r2SCAN gives a neutral Ru-on-Te antisite in RuTe2 in Pa-3 (24-atom cell) a mean outward NN displacement Δr around the defect of -0.146 Å and a maximum host-atom displacement of 0.150 Å.
PBE+D3(BJ) gives a neutral Te-on-S antisite defect (site 3 of 4) in HfSTe in P3m1 (supercell size: 36 atoms) a mean outward NN displacement Δr around the defect of 0.131 Å and a maximum host-atom displacement of 0.158 Å.
r2SCAN predicts that a neutral Y-on-In antisite in Y3InP4 in Pm-3m (32-atom cell) has a mean outward NN displacement Δr around the defect of 0.010 Å and a maximum host-atom displacement of 0.010 Å.
PBEsol predicts that a neutral Sn-on-Cd antisite defect in CdSnO3 in R32 (supercell size: 30 atoms) has a mean outward NN displacement Δr around the defect of -0.135 Å and a maximum host-atom displacement of 0.251 Å.
PBEsol gives a neutral Ti vacancy (site 2 of 2) in Ti2HfCN2 in Imm2 (30-atom cell) a mean outward NN displacement Δr around the defect of 0.106 Å and a maximum host-atom displacement of 0.137 Å.
r2SCAN predicts that a neutral O vacancy in TiO2-II in Pbcn (24-atom cell) has a mean outward NN displacement Δr around the defect of 0.081 Å and a maximum host-atom displacement of 0.234 Å.
PBEsol predicts that a neutral Li vacancy (site 1 of 4) in Li12WMoN8 in P-4m2 (44-atom cell) has a mean outward NN displacement Δr around the defect of 0.104 Å and a maximum host-atom displacement of 0.195 Å.
PBEsol predicts that a neutral Al-on-Sc antisite defect (site 3 of 3) in Sc5Al2N7 in C2/m (supercell size: 42 atoms) has a mean outward NN displacement Δr around the defect of -0.075 Å and a maximum host-atom displacement of 0.108 Å.
PBE predicts that a neutral Al-on-Ni antisite defect in IrNiCuAl3 in P4mm (supercell size: 24 atoms) has a mean outward NN displacement Δr around the defect of 0.097 Å and a maximum host-atom displacement of 0.157 Å.
PBEsol gives a neutral S vacancy (next to 6 W) in ZrWCS in P-6m2 (32-atom cell) a mean outward NN displacement Δr around the defect of 0.011 Å and a maximum host-atom displacement of 0.094 Å.
PBEsol predicts that a neutral Pb-on-Cd antisite defect in Pb3CdSe2Te2 in R-3m (supercell size: 32 atoms) has a mean outward NN displacement Δr around the defect of 0.123 Å and a maximum host-atom displacement of 0.125 Å.
r2SCAN predicts that a neutral Si-on-W antisite in TaWSi4 in C2/m (36-atom cell) has a mean outward NN displacement Δr around the defect of 0.066 Å and a maximum host-atom displacement of 0.085 Å.
PBEsol gives a neutral As vacancy (site 4 of 5) in In6AlP2As5 in P1 (supercell size: 28 atoms) a mean outward NN displacement Δr around the defect of -0.311 Å and a maximum host-atom displacement of 0.730 Å.
PBEsol predicts that a neutral V-on-Ta antisite in TaV4Mo in F-43m (24-atom cell) has a mean outward NN displacement Δr around the defect of -0.019 Å and a maximum host-atom displacement of 0.025 Å.
PBE predicts that a neutral Li vacancy in LiAg3O2 in Ibam (24-atom cell) has a mean outward NN displacement Δr around the defect of 0.238 Å and a maximum host-atom displacement of 0.308 Å.
PBE predicts that a neutral Ge-on-Ti antisite (site 2 of 2) in Ti2SiGe in Pmmm (32-atom cell) has a mean outward NN displacement Δr around the defect of 0.018 Å and a maximum host-atom displacement of 0.203 Å.